{"formula": "B1 Si3 V5", "sg": "#193", "xc": "DFT (r2SCAN)", "V–B nearest-neighbor distance [Å]": 2.14, "shortest V–V bond length [Å]": 2.40, "V–Si nearest-neighbor distance [Å]": 2.49}
{"formula": "B2 Ca2 Fe1 O6", "sg": "#2", "xc": "hybrid DFT (HSE06)", "theoretical E_gap [eV]": 3.88}
{"formula": "Bi1 Ga1 O4 Sr1", "sg": "#63", "xc": "r2SCAN shifted to the HSE06 gap", "n (E ∥ a, λ = 589 nm)": 2.02, "index of refraction for b-polarized light (589 nm)": 2.10, "n (E ∥ c, λ = 589 nm)": 2.20}
{"formula": "Cu1 Pd1 Zn3", "sg": "#62", "xc": "DFT (r2SCAN)", "ΔE_f [eV atom⁻¹]": -0.30}
{"formula": "C6H10S", "sg": "#15", "xc": "r2SCAN+rVV10", "electron effective mass m* [m0]": 1.20}
{"formula": "Ag1 N1 Te2", "sg": "#65", "xc": "r2SCAN+rVV10", "N_4d(E_F) of Ag in states/(eV·Ag atom)": 0.11, "N_2p(E_F) of N in states/(eV·N atom)": 0.004, "N_5s(E_F) of Te in states/(eV·Te atom)": 0.019, "N_5p(E_F) of Te in states/(eV·Te atom)": 0.54}
{"formula": "Bi1 Pd5 Sn1", "sg": "#123", "xc": "DFT (r2SCAN)", "N(E_F) including spin-orbit coupling [per eV per atom]": 0.31}
{"formula": "CrB-type YbSi", "sg": "Cmcm", "xc": "DFT (r2SCAN)", "colour parameter L*": 68, "CIELAB red-green coordinate a*": -5, "CIELAB yellow-blue coordinate b*": -1, "C* (CIELAB color)": 5}
{"formula": "Ba1 Cu1 Ir1 Zn1", "sg": "#160", "xc": "DFT (r2SCAN)", "density of states at the Fermi level [per eV per atom]": 0.50}
{"formula": "Ge1 In2 Sr5", "sg": "#140", "xc": "DFT (r2SCAN)", "density of states at the Fermi level [per eV per atom]": 0.72}
{"formula": "Ag1 Pt2 Sr4", "sg": "#8", "xc": "DFT (r2SCAN)", "density of states at the Fermi level [per eV per atom]": 0.34}
{"formula": "Ge3 Mn1 Y2", "sg": "#25", "xc": "DFT (r2SCAN)", "J_s [T]": 0.33, "spin polarization at the Fermi level [%]": -7}
{"formula": "Al8 La3 Zn3", "sg": "#71", "xc": "DFT (r2SCAN)", "cell volume per atom [A^3/atom]": 20.6}
{"formula": "Hf1 Pd12 Sn3", "sg": "#123", "xc": "DFT (r2SCAN)", "absorption cross section per unit volume of a small sphere in water from 400 to 700 nm [μm²/μm³]": 13, "absorption cross section per unit volume of a small sphere in water from 700 to 1350 nm [μm²/μm³]": 2.9}
{"formula": "Al1 Cl6 Co1", "sg": "#5", "xc": "r2SCAN+U+rVV10", "distance to the convex hull [meV atom⁻¹]": 39, "calculated density [g cm⁻³]": 2.94}
{"formula": "Al2 Ca5 O14 Si3", "sg": "#15", "xc": "hybrid DFT (HSE06)", "theoretical minimum direct band gap [eV]": 6.59, "theoretical energy gap including spin-orbit interaction [eV]": 6.59}